Computed values

| formula | space group | method | remark | result |
|---|---|---|---|---|
| LiYPtSn | F-43m | PET-OMAD-S (machine-learned potential) | - | Hill-averaged shear modulus GH 45.10 GPa; Young's modulus E in the Hill approximation 117.2 GPa; elastic stiffness coefficient c11 134.1 GPa; elastic stiffness coefficient c12 79.19 GPa; elastic stiffness coefficient c44 62.88 GPa; Poisson's ratio from the Hill-averaged bulk and shear moduli 0.300 |
| AgZnAsO4 | I-4 | PBEsol | - | Hill-averaged shear modulus GH 15.66 GPa; Young's modulus E in the Hill approximation 42.23 GPa; elastic stiffness coefficient c11 79.40 GPa; elastic stiffness coefficient c12 60.49 GPa; elastic stiffness coefficient c13 38.82 GPa |
| orthorhombic HgMn₃S₃Te | Pmm2, No. 25 | SevenNet-0 (machine-learned potential) | not the ground state | Hill-averaged shear modulus GH 13.85 GPa; Young's modulus E in the Hill approximation 38.15 GPa; Poisson's ratio from the Hill-averaged bulk and shear moduli 0.378; longitudinal sound velocity vl (polycrystalline) 3.836 km/s; transverse acoustic velocity vT in polycrystalline form 1.700 km/s; ΘD (elastic) 194.0 K |
| orthorhombic AlNiMo | Imma, No. 74 | PET-OMat-S (machine-learned potential) | - | Hill-averaged shear modulus GH 130.3 GPa; Young's modulus E in the Hill approximation 322.4 GPa; Poisson's ratio from the Hill-averaged bulk and shear moduli 0.237; longitudinal sound velocity vl (polycrystalline) 7.034 km/s; transverse acoustic velocity vT in polycrystalline form 4.132 km/s; ΘD (elastic) 577.5 K |
| tetragonal Ru₄Nb₅Hf₃ | I4/mmm, No. 139 | MACE-MPA-0 (machine-learned potential) | - | Hill-averaged shear modulus GH 58.08 GPa; Young's modulus E in the Hill approximation 159.7 GPa; highest Γ-point phonon frequency of the simulation cell 227.3 cm-1; energy relative to the composition-weighted average of Hf₂Ru and Nb₂Ru in their P4/mmm forms 42.52 meV/atom; Poisson's ratio from the Hill-averaged bulk and shear moduli 0.375; longitudinal sound velocity vl (polycrystalline) 5.091 km/s |
| orthorhombic CuPd₄La | Cmmm, No. 65 | PET-OMat-S (machine-learned potential) | - | Hill-averaged shear modulus GH 45.14 GPa; Young's modulus E in the Hill approximation 120.2 GPa; Poisson's ratio from the Hill-averaged bulk and shear moduli 0.332; longitudinal sound velocity vl (polycrystalline) 4.328 km/s; transverse acoustic velocity vT in polycrystalline form 2.171 km/s; ΘD (elastic) 275.9 K |
| tetragonal Y₃Si₂N₃O₄ | I4̄m2, No. 119 | PBEsol | - | Hill-averaged shear modulus GH 127.8 GPa; Young's modulus E in the Hill approximation 322.1 GPa; elastic stiffness coefficient c11 367.4 GPa; elastic stiffness coefficient c12 173.2 GPa; elastic stiffness coefficient c13 167.2 GPa |
| HfZrPb | P4/nmm | MACE-MPA-0 (machine-learned potential) | - | Hill-averaged shear modulus GH 25.64 GPa; Young's modulus E in the Hill approximation 70.86 GPa; elastic stiffness coefficient c11 111.2 GPa; elastic stiffness coefficient c12 96.75 GPa; elastic stiffness coefficient c13 79.93 GPa; elastic stiffness coefficient c33 171.6 GPa |